Simulation summary

compound & space group & case & theory & E$_{strain}$ [meV/atom] & average in-plane stress (tensile positive) [GPa] \\
\hline
HfZrCN & R3m & -0.8% (0001) biaxial strain & MACE-MPA-0 (machine-learned potential) & 2.845 & -4.692 \\